- polar Pca2₁ ZrO2 containing Sc on 6.25% of cation sites together with compensating O-site vacancies on 1.56% of O sites, (111) growth plane, 0% biaxial strain, disorder represented by a single quasi-random Zr30Sc2O63 supercell: DFT-PBEsol (remark: not checked against measurements) orientationally averaged static dielectric constant, clamped cell 26.2, out-of-plane static dielectric constant at fixed strain 25.8, average high-frequency dielectric constant ε∞ 5.45, κ along the long axis a (static, fixed strain) 22.3, b-axis static k value at fixed strain 28.0, static relative permittivity εr along the polar c-axis at constant strain 28.3
- Sc4Ir7Ge6 (Im-3m), at the r2SCAN equilibrium geometry: LAK + Boltzmann transport with a constant mean free path (remark: the same calculation in r2SCAN missed its lab check) initial slope dρ_H/dB of the ordinary Hall resistivity at 295 K (negative if electron-like) -0.442 ×10⁻¹⁰ m³/C
- single W adatom on the Cu(100) surface alloy with 25 at.% Si in the outermost layer: transition-state theory on PBEsol with r²SCAN+rVV10's prefactor (remark: not checked against measurements; the adatom is metastable, as it's lower once it enters or rearranges the surface; functionals disagree on its spin; the added element's arrangement is assumed) hop frequency per pathway in the easiest direction at 25 °C 2.7e-11 s⁻¹, hop frequency per pathway in the easiest direction at 100 °C 1.2e-06 s⁻¹, hop frequency per pathway in the easiest direction at 250 °C 0.25 s⁻¹, hop frequency per pathway in the easiest direction at 400 °C 220 s⁻¹
- wurtzite AlN (P63mc), vacancy of Al next to a vacancy of N, charge +1, spin 1/2, about C1 symmetry, nucleus: Al with 4 N at 1.87 to 1.90 Å, 1.87 Å from the atom with the most spin: PBEsol on HSE06 geometries (remark: the isotropic part lacks core polarization) ²⁷Al isotropic hyperfine coupling constant -21.0 MHz, axial part b of the aluminum-27 hyperfine interaction (A∥ = A_iso + 2b) 0.72 MHz
- Si(100)-(2×1) slab fully H-capped at the dimers, one H per dimer atom, etch step (*Si)2SiF2 + H2O2(g) → (*Si)SiF2(OH) + *Si(OH) (H2O2 breaking the Si-Si back bond; once the site has reacted with 1 HF), surface area of 1.18 nm² per cell: HSE06-D3(BJ)//r²SCAN+rVV10 (remark: not checked against measurements) energy of reaction, separated reactants to product -4.67 eV, reaction energy from the separated reactants to the product, at the best site found -4.90 eV
- gas-phase dissociation Rh(thd)⁺ → Rh⁺ + thd, thd: 2,2,6,6-tetramethyl-3,5-heptanedionato: ωB97M-V//ωB97X-D3(BJ) (remark: not checked against measurements; an atom's spin-orbit lowering may be too small) dissociation energy at 0 K 3.83 eV
- pristine anatase TiO2(101), surface Ti atom (bonded to 5 O, and to Cl of the adsorbate; 0.6 Å below the adsorbate-free surface's top heavy atom) beside the adsorbed product of the step MoO2Cl2 → MoO2Cl* + Cl*, adsorption density 0.86 nm⁻²: r²SCAN ΔSCF on r²SCAN+rVV10 geometries (remark: its lab check passed, but had no case like this; the product may have lower forms; less sure for a transition metal in a compound) Ti 2p3/2 relative binding energy (substrate line set to zero) 0.10 eV, Ti 2p3/2 XPS shift due to initial-state effects, measured from the substrate's own peak 0.07 eV, final-state component of the Ti 2p3/2 CLS (referenced to the substrate line) 0.03 eV
- the aqueous cleavage of the Si-F bond of Si(OSiH3)(OH)2-F (a cluster model of fluorinated SiO2) by water, 3 further explicit waters, in pure water, associative path: DLPNO-CCSD(T)/CBS//B3LYP-D4 plus ωB97M-V/SMD solvation (remark: this method missed its lab check) Gibbs free energy of the product complex relative to the separated reactants at 25 °C 37.3 kJ/mol
- clean W(110), surface W atom (bonded to 10 W, and to Mo of the adsorbate; level with the adsorbate-free surface's top heavy atom) beside reacted MoF6 (split into F4Mo (on W) and 2 × F (on W)), adsorption density 0.88 nm⁻²: r²SCAN ΔSCF on r²SCAN+rVV10 geometries (remark: its lab check passed, but had no case like this; other products may be lower) BE(W 4f7/2) relative to the Fermi edge with single-line experimental calibration 31.02 eV, W 4f7/2 relative binding energy (substrate line set to zero) -0.37 eV, W 4f7/2 XPS shift due to initial-state effects, measured from the substrate's own peak -0.34 eV, final-state component of the W 4f7/2 CLS (referenced to the substrate line) -0.03 eV
- Li3In2 (R-3m), at the r2SCAN equilibrium geometry: r²SCAN + Boltzmann transport with a constant relaxation time (remark: this method missed its lab check on Hall coefficients for a constant mean free path) ordinary RH at 295 K (H ∥ a, low-field limit, negative if electron-like) 1.84 ×10⁻¹⁰ m³/C, weak-field ordinary Hall constant at 295 K for a c-axis field (positive if hole-like) 5.08 ×10⁻¹⁰ m³/C, orientationally averaged weak-field ordinary Hall coefficient at 295 K 2.92 ×10⁻¹⁰ m³/C
- gaseous SiMe, name: methylsilicon: B2GP-PLYP-D3(BJ)//ωB97X-D3(BJ) (remark: not checked against measurements) first vertical ionization energy 7.05 eV, AIE 6.95 eV, vertical electron affinity 0.67 eV, anion vertical electron detachment energy (VEDE) 0.80 eV
- amorphous InGaZnO4 of low density (5.24 g/cm³), O atom (bonded to 1 In, 1 Ga and 1 Zn; 2.86 Å from the defect) at an O vacancy holding two H (charge 0; as two H on metals; the missing O was bonded to 2 Ga and 2 Zn; nearest metals Ga at 1.8 Å, Zn at 2.1 Å, Ga at 2.7 Å, Zn at 2.7 Å and Zn at 3.6 Å): DFT-r2SCAN (remark: such values missed their lab check; a learned potential made the glass; includes a lasting rearrangement of the glass; the sign means little, as η is near 1) ¹⁷O QCC (C_Q) -3.85 MHz, asymmetry parameter of the nuclear quadrupole interaction 0.96
- bare Ru(0001), reaction C6H9* + H2 → hexyne + H* at a full inhibitor layer of 3-hexyne (bound by hexyne → C6H9* + ½ H2; 3.2 per nm²), 1.57 nm² cell: rev-vdW-DF2//r²SCAN+rVV10 (remark: r2SCAN+rVV10 missed its lab check on layers' densities and losses; a barrierless path may exist; a higher saddle may lie on the way) ΔETS (vs. separated reactants) -0.33 eV, largest on-path barrier, referenced to a local minimum along the path 0.44 eV
- bare Mo(110), reaction Mo(CO)6 → Mo(CO)5* + CO* at a full inhibitor layer of butanal (bound by butanal → C4H7O* + ½ H2; 5.9 per nm²), 1.54 nm² cell, gas at 10 Pa: transition-state theory on optB88-vdW//r²SCAN+rVV10 (remark: not checked against measurements; from a constrained structure, not a true saddle; the final products' energy is unknown; with estimated vibrations) log₁₀ of the net reaction rate per surface site (s⁻¹) at 150 °C, side reactions ignored -54.1, log₁₀ of the net reaction rate per surface site (s⁻¹) at 250 °C, side reactions ignored -44.4, log₁₀ of the net reaction rate per surface site (s⁻¹) at 350 °C, side reactions ignored -37.8
- 4H-SiC, O(i), 4H polytype, charge +1, spin 1/2, about Cs symmetry, nucleus: Si with 4 C at 1.81 to 1.87 Å, 1.81 Å from the atom with the most spin, mean of 2 alike: r²SCAN on HSE06 geometries (remark: the isotropic part lacks core polarization) ²⁹Si isotropic hyperfine coupling constant 35.4 MHz, anisotropic part b of the silicon-29 hyperfine interaction (where A∥ = a + 2b) 1.51 MHz
- amorphous Si3N4 with 4.3×10¹⁴ cm⁻² NH2 and 4.3×10¹⁴ cm⁻² NH, reaction N-H* + HfI4 → N-HfI3* + HI, 1.16 nm² slab cell, gas phase at 10 Pa: transition-state theory on optB88-vdW//r²SCAN+rVV10 (remark: r2SCAN+rVV10 missed its lab check on sticking probabilities; its edge-sharing tetrahedra may be unusually reactive; one patch of a glass that a learned potential made; other bonds change too; the adsorbed by-product has given its proton to another atom; the slab has a lower form) log kb (base 10, backward reaction, s⁻¹) at 250 °C 5.9